DFT results

Compound, Space group, Case, Theory, Remark, Result
monoclinic ordered Ga₀.₁₂₅Al₀.₈₇₅N, Cm, "niobium incorporated on the aluminum sublattice (NbAl), an ordered alloy, on the 4b site with 4 N neighbours at a mean 1.89 Å", DD-RSH-CAM, less sure for a partly filled d or f shell, (2+/+) CTL above the VBM 3.19 eV; (2+/+) CTL below the CBM 2.80 eV; (+/0) CTL above the VBM 4.00 eV; (+/0) CTL below the CBM 1.99 eV; (0/−) CTL above the VBM 5.69 eV; (0/−) CTL below the CBM 0.29 eV
B1 MgO, -, "pair made of lithium incorporated on the magnesium sublattice and lithium incorporated on the magnesium sublattice (LiMg–LiMg), in its lowest form at each charge", HSEsol, not checked against measurements, "(0/−) CTL above the VBM 0.54 eV; pressure coefficient of the (0/-1) transition level relative to the valence band maximum -2 meV/GPa; d(E_C − E_T)/dp, 0/-1 level 66 meV/GPa"
rutile GeO₂, -, "germanium-site vacancy (VGe), net spin 2 μB at charge -2 and 1 μB at charge -3", HISS, this method missed its lab check, (2−/3−) CTL above the VBM 2.48 eV; (2−/3−) CTL below the CBM 2.56 eV
4H-SiC, -, "pair made of a carbon-site vacancy and germanium incorporated on the silicon sublattice (VC–GeSi), on the hexagonal site of Si and the quasi-cubic site of C, net spin 1 μB at charge +1 and 0 μB at charge 0", HISS, this method missed its lab check, (+/0) CTL above the VBM 2.07 eV; (+/0) CTL below the CBM 1.61 eV
CaF2, Fm-3m, "O on F's site, net spin 1 μB at charge 0 and 0 μB at charge -1", hybrid DFT (HSE06), -, (0/−) CTL above the VBM 4.20 eV; (0/−) CTL below the CBM 5.24 eV
"complex of two neighboring C_S defects, one in each S plane, in free-standing single-layer 2H-WS₂", -, -, rev-vdW-DF2, such values missed their lab check, (+/0) CTL above the VBM -0.28 eV; (+/0) CTL below the CBM 2.15 eV; (+1/0) transition level referenced to vacuum -6.21 eV; (0/−) CTL above the VBM 0.91 eV; (0/−) CTL below the CBM 0.96 eV; (0/-1) transition level referenced to vacuum -5.02 eV
cubic ordered In₀.₂₅Al₀.₇₅As, P4̄3m, "lead incorporated on the aluminum sublattice (PbAl), an ordered alloy", DD-RSH-CAM, "spin-orbit coupling matters here, and is left out; this method missed its lab check", (+/0) CTL above the VBM 1.51 eV; (+/0) CTL below the CBM 0.75 eV; (0/−) CTL above the VBM 1.87 eV; (0/−) CTL below the CBM 0.38 eV
rutile TiO₂, -, "technetium incorporated on the titanium sublattice (TcTi), net spin 1 μB at charge +2 and 2 μB at charge +1", HISS, depends on the cell's size; this method missed its lab check, (2+/+) CTL above the VBM 1.51 eV; (2+/+) CTL below the CBM 2.65 eV